DFT results

DD-r²SCAN predicts that Mg on Zr's site in monoclinic ZrO2 (P21/c) (net spin 0 μB at charge 0 and 1 μB at charge -1) (remark: one charge is never the lowest (negative U)) has a transition level above valence band (0/-1) of 1.85 eV and a transition level below conduction band (0/-1) of 4.16 eV.

rev-vdW-DF2 predicts that HCOO adsorbed on Ir(111) precovered with 2.5 Me-amd per nm² (1.61 nm² cell, Me-amd: N,N'-dimethylacetamidinate) has a net Bader charge on the adsorbate of -0.58 e, a work function change on adsorption of -0.08 eV and a highest harmonic wavenumber of the adsorbate of 2880 cm-1.

LDA on r²SCAN+rVV10 geometries predicts that a free-standing (1̄11) slab of monoclinic (P21/c) ZrO₂ with 6 cation layers (Sm-doped in the top cation layer, 2 Sm on Zr sites and 1 oxygen vacancy per 44 Å², unpassivated) (remark: the same calculation in r2SCAN+rVV10 missed its lab check) has a segregation energy from the film's middle (negative if favorable) of -1.114 eV per Sm.

PW6B95-D3(BJ)//ωB97X-D3(BJ) predicts that the reactant complex of the gas-phase abstraction Ru(CH2CHCH2)2(cod) + H → Ru(cyclo[CH2CH2CHCHCH2CHCHCH])(CH2CHCH2)2 + H2 (doublet; cod: 1,5-cyclooctadiene) (remark: not checked against measurements) has an enthalpy at 298 K relative to the separated reactants of -63.9 kJ/mol.

LAK on r²SCAN geometries gives an O atom (of a hydroxyl; neighbours In at 2.11 Å (which has 5 O), In at 2.25 Å (4 O), In at 2.46 Å (5 O); H at 1.027 Å; 1.03 Å from the defect) at interstitial H (charge -1; as a hydroxyl; nearest metals In at 2.5 Å, In at 2.7 Å, In at 2.8 Å, In at 2.9 Å and In at 2.9 Å) in In₂O₃ in the amorphous phase (remark: such values missed their lab check; a learned potential made the glass; it may ionize in a larger cell; metals trap two of the electrons, and in HSE06 such forms are almost never as stable as charge +1; includes a lasting rearrangement of the glass; the sign means little, as η is near 1) a quadrupole coupling C_Q of ¹⁷O of -3.30 MHz and a field-gradient asymmetry η of 0.82.

r²SCAN+rVV10 predicts that a shorted capacitor of wurtzite Ga0.67Sc0.33N (0001) between V-ended VN(111) electrodes (8 cation planes thick, ordered alloy with zigzag chains of the rarer cation, rock-salt VN strained to fit the film, single domain, at the interface that the polarization points toward) (remark: not checked against measurements; an interface reacted; the film reconstructed here) has a distance from the film's outermost cations to the electrode's first plane of 2.47 Å, a buckling of the electrode's first plane of 0.07 Å, a Bader charge of the nearer half of the electrode of 9.95 e/nm², a mean Bader charge of the film's outermost N of -1.54 e and a greatest height of the film's N beyond its outermost cations of 1.29 Å.

GGA-PBEsol predicts that diffusion of the pair of substitutional Mn and a vacancy on Si sites along the coincidence interface of tetragonal MoSi2(110) with Ti-terminated TiN(111) (4:9 surface unit cells, twist angle 0.1°, in-plane strain in TiN of 0.9% and 0.6%) (remark: the same calculation in r2SCAN missed its lab check; an idealized interface) has a segregation energy from the same defect in bulk MoSi2 (negative if bound) of -1.55 eV.

r²SCAN+rVV10 gives the reaction PH2* → PH* + H* (decomposition of an adsorbed fragment; the group's H moves to a surface Ge atom that is two bonds from its site, and its P atom bonds to a surface Ge atom that is two bonds from its site) at the two atoms of one dimer (Ge-PH2 and Ge-H) on otherwise adsorbate-free Ge(001)-2×1 at +1.5% in-plane strain (in-plane supercell area 2.64 nm²) (remark: not checked against measurements; a state with two lone dangling bonds may have a lower, spin-polarized form) a reaction energy of 0.38 eV.

r²SCAN gives a Ga atom (with a share of the trapped electrons; neighbours O at 1.86, 1.88 and 1.89 Å; nearest metal In at 2.74 Å; 1.31 Å from the defect) at an O vacancy with one H 3.6 Å away (charge -1; as H on metal; the missing O was bonded to 3 In and 1 Ga; the metals nearest to the vacant site are Ga at 1.3 Å, In at 1.7 Å, In at 2.6 Å, In at 2.6 Å and In at 3.7 Å) in amorphous indium-gallium oxide (3:1 In:Ga) (remark: a learned potential made the glass; metals trap two of the electrons, and in HSE06 such forms are almost never as stable as charge +1) a gain of s electrons in the atom's sphere (relative to the same atom without the defect) of 0.06.

harmonic transition-state theory on RPBE//rev-vdW-DF2 predicts that the reaction N2H4* → 2 NH2* on Ru(10-15) precovered with 1.8 PhEt per nm² (1.69 nm² cell, PhEt: ethylbenzene) (remark: any barrier to entering the layer is left out) has a log10 of the reaction probability per collision from the gas (300 °C, if the layer doesn't block it) of -2.9.

r²SCAN ΔSCF on r²SCAN+rVV10 geometries predicts that an O atom (bonded to H and C, and to Hf of the surface; donating an H bond to O) of intact adsorbed MeOH on clean surface of HfO₂ in the amorphous phase (at a coverage of 0.84/nm²) (remark: its lab check passed, but had no case like this; one small patch, and a learned potential made the glass; at best metastable, as a reacted form is lower) has a core-level O 1s binding energy (from the vacuum level of the adsorbate-free surface, calibrated to one measured line) of 538.88 eV, a core-level O 1s binding-energy shift (relative to the substrate's own line) of 3.27 eV, an initial-state part of the O 1s shift (relative to the substrate's own line) of 1.91 eV and a final-state (screening) part of the O 1s shift (relative to the substrate's own line) of 1.36 eV.

r²SCAN ΔSCF on r²SCAN+rVV10 geometries gives a surface O atom (bonded to Si, and to Al of the adsorbate; 0.3 Å below the adsorbate-free surface's top heavy atom) beside the adsorbed product of the step O-AlMeCl* + O3 → O-AlCl(CH2-OOOH)* (earlier: AlMe2Cl monomer binds at O-H and loses Me as CH4) on α-cristobalite SiO₂(101) with 4.9 Q³ silanols/nm² (at a coverage of 0.61/nm²) (remark: its lab check passed, but had no case like this; the product may have lower forms) a core-level O 1s binding energy (from the vacuum level of the adsorbate-free surface, calibrated to one measured line) of 536.99 eV, a core-level O 1s binding-energy shift (relative to the substrate's own line) of -0.98 eV, an initial-state part of the O 1s shift (relative to the substrate's own line) of -0.85 eV and a final-state (screening) part of the O 1s shift (relative to the substrate's own line) of -0.13 eV.